First-principles data

DFT-PBE predicts that tetragonal YGaN<sub>2</sub> in P-4m2 ((110) in-plane biaxial strain of +1.5%) has a harmonic average of the effective mass of holes over crystal directions of 1.409 mₑ.

DFT-PBEsol gives trigonal TiSiC<sub>2</sub> in P3m1 ([0001] axis strained uniaxially by +1%) a harmonic average of the effective mass of holes over crystal directions of 0.353 mₑ, a strain energy E<sub>s</sub> of 0.410 meV atom⁻¹ and a uniaxial stress σ (positive in tension) of 1.224 GPa.